Simulation summary

r²SCAN gives the (100) facet of Ag1 Cu2 Mg1 in #119 (5.8 Å thin film) a ⟨dNN⟩ of 2.646 Å, a slab thickness between the outermost nuclei of 4.146 Å and a shortest interatomic distance of 2.594 Å.

rVV10 predicts that a 2D slab of Mo1 Se4 Ti1 in #8 (3-layer slab) has an E_vac − EF of 5.75 eV.

HISS predicts that a sheet of USb2O6 in C2/m (1 layer) has an ionization potential (IP) of 7.36 eV.

HSE12s gives the (11-20) facet of Co1 Pt3 in #166 (8.2 Å thin film) a magnetization M of 0.94 μB per atom.

LDA gives a neutral missing Sn atom (4-fold site) in O2 Sn1 Zn1 in #2 (32-atom supercell, referenced to the pure elements) (remark: doubtful: it includes the strain energy of another functional's geometry) an energy of formation of 2.52 eV.

PET-OMAD-S (machine-learned potential) predicts that substitutional vanadium on the Mo site (next to 6 S) in Mo3 Re1 S6 Se2 in #44 (substitution level 1/6) (remark: doubtful: it includes the strain energy of another functional's geometry) has an energy of substitution of -1.20 eV.

PBEsol gives the (110) surface of Ir5Rh in Amm2 (3.5 Å film) a ⟨dNN⟩ of 2.521 Å, a slab thickness between the outermost nuclei of 2.198 Å and a shortest interatomic distance of 2.458 Å.

PET-OMat-S (machine-learned potential) gives a neutral Hf vacancy in Hf2V3Fe in R-3m (24-atom cell, from the pure elements) an energy of formation of 3.80 eV.